Computed values

Q: What does r²SCAN give for perovskite LaPdO3?
A: The reflectance (450 nm) is 23 %, the reflectance (550 nm) is 35 %, the reflectance (633 nm) is 41 % and the reflectance (650 nm) is 40 %.

Task: estimate the r²SCAN result for TaFeRh2 in No. 123.
Answer: reflectance (450 nm) 62 %, reflectance (550 nm) 61 %, reflectance (633 nm) 59 % and reflectance (650 nm) 58 %

Task: estimate the r²SCAN result for TiAu4Zn in No. 12.
Answer: reflectance (450 nm) 46 %, reflectance (550 nm) 51 %, reflectance (633 nm) 54 % and reflectance (650 nm) 54 %

Q: What does r²SCAN give for MgIr3P2 in No. 12?
A: The reflectance (450 nm) is 44 %, the reflectance (550 nm) is 46 %, the reflectance (633 nm) is 49 % and the reflectance (650 nm) is 49 %.